Within DFT-PBEsol, Mg3ZnO4 in No. 65 is found to have a lowest zone-centre optic mode frequency (negative when imaginary) of 156.4 cm⁻¹, a mean electronic dielectric constant ε_∞ of 3.591 and a zero-frequency electronic refractive index (directional average) of 1.895. Within PET-OMAD-S (machine-learned potential), TaSiC2 in No. 156 (+1% biaxial strain parallel to (0001)) is found to have an average volume per atom of 12.4 Å³/atom.